Calculated properties

With DFT-HSE06, we obtain for V_O near the Al2O3/GaN(0001) interface (4.7 Å into amorphous Al2O3 from interface 2 (N face, (000-1), of GaN), site bonded to 3 Al) (remark: one site in one model; includes a wider rearrangement of the stack; a lower structure may be missing; this method missed its lab check; includes rebonding) a vertical level above valence band of GaN (charge +1 to +2) of 1.00 eV, a relaxation energy after the vertical transition (charge +1 to +2) of 1.67 eV and a mass-weighted displacement ΔQ between the charge states (+2/+1) of 3.5 amu^½ Å.
Calculations on an N vacancy near the interface of Si3N4 on the polar faces of GaN (6.0 Å into the GaN from interface 2, the N face, (000-1), of GaN against Si3N4, at a site bonded to 4 Ga) with DFT-HSE06 (remark: one site in one model; this method missed its lab check; includes rebonding) yield a vertical level above valence band of GaN (charge 0 to -1) of 3.82 eV, a relaxation energy after the vertical transition (charge 0 to -1) of 0.71 eV, a vertical level above valence band of GaN (charge -1 to 0) of 2.32 eV, a relaxation energy after the vertical transition (charge -1 to 0) of 0.79 eV and a mass-weighted displacement ΔQ between the charge states (0/-1) of 7.6 amu^½ Å.
Calculations on an N vacancy near the interface of a SiO2 layer on the polar faces of GaN (depth 3.9 Å in GaN, interface 1 = Ga-polar (0001) GaN meeting SiO2, 4 Ga nearest neighbours) with DFT-HSE06 (remark: one site in one model; this method missed its lab check) yield a vertical level above valence band of GaN (charge +1 to 0) of 3.53 eV, a relaxation energy after the vertical transition (charge +1 to 0) of 0.64 eV, a vertical level above valence band of GaN (charge 0 to +1) of 2.12 eV, a relaxation energy after the vertical transition (charge 0 to +1) of 0.77 eV and a mass-weighted displacement ΔQ between the charge states (+1/0) of 3.2 amu^½ Å.